Computed values

Crystal & Case & Theory & Δz of NH at 108.05 fs [angstrom] & Δz of NH at 131.03 fs [angstrom] & Δz of NH at 149.52 fs [angstrom] & Δz of NH at 168.84 fs [angstrom] & Δz of NH at 187.89 fs [angstrom] \\
\hline
(10-10) surface of GaN with one OH bonded to each surface Ga and one H bonded to each surface N & recoil ejection of NH from the surface, NH launched as a whole with 8.318 eV along the outward normal, its N having 3 bonds to surface Ga and lying 2.22 Å below the outermost atom, 0.99 nm² surface cell, T = 0 K, single trajectory & r²SCAN molecular dynamics & 3.51 & 4.02 & 4.50 & 5.01 & 5.50 \\